Crystal  Symmetry  Method  Result
AgIn₃P₂Se₂  P4̄m2  r2SCAN+SOC  spin splitting ΔEVB 0.00 meV; CB spin splitting 0.00 meV; CB spin-splitting coefficient α 0.08 eV Å
Rh₆Zn₅Sn  Cmmm  r²SCAN  avg. Im ε_inter for λ from 800 to 2500 nm 15
MoRuRhPt  Pmmm  r²SCAN  interband contribution to ε2 at 3 eV 26; interband contribution to ε2 at 5 eV 6.6
CaGd2S2F4  I4/mmm  r²SCAN  EFG tensor eigenvalue Vzz for F -2.25 ×10²¹ V/m²; F-site field-gradient asymmetry parameter 0.26
MnPtO₄  I4₁md  r2SCAN+U  electron effective mass mn* (density of states) 0.59 m₀; Nc at 300 K 1.1e+19 cm^-3; energy difference from the first conduction band to the next with the same spin 0.50 eV; effective mass (holes) 2.6 m₀; mh* (DOS) 3.5 m₀; effective DOS Nv (T = 300 K) 1.6e+20 cm^-3
Cs₃Pm₂ErTe₆  C2/m  r2SCAN+rVV10  effective mass of electrons along the crystallographic b axis 0.41 m₀; electron effective mass along [100] 0.41 m₀; effective electron mass along c* 0.62 m₀
Ba₂CuTaO₆  Fm3̄m  r2SCAN shifted to the HSE06 gap  refractive index extrapolated to infinite wavelength 2.79; electronic dielectric constant 7.76; index of refraction n for 589 nm light 4.65; direct-transition absorption onset at α = 1 × 10⁴ cm⁻¹ 2.09 eV; calculated absorption onset relative to the band gap 0.09 eV; direct-transition absorption onset at α = 10 × 10⁴ cm⁻¹ 2.14 eV
MoMnPt₆  P4/mmm  r²SCAN  C11 355 GPa; C12 200 GPa; C13 201 GPa; C33 342 GPa; C44 129 GPa; C66 129 GPa